Computed values

According to r²SCAN, the 13 O atoms (those within 4 Å of the defect) at an O vacancy (charge 0; the missing O was bonded to 2 In and 2 Zn; nearest metals In at 1.4 Å, Zn at 2.0 Å, Zn at 2.0 Å, Zn at 3.3 Å and Ga at 3.3 Å) in a-InGaZnO4 cooled at a rate of 270 × 10¹² K/s (remark: not checked against measurements; a learned potential made the glass; the structure isn't a minimum in HSE06; includes a lasting rearrangement of the glass) has a mean initial-state O 1s binding-energy shift (relative to the same atoms without the defect) of -0.03 eV.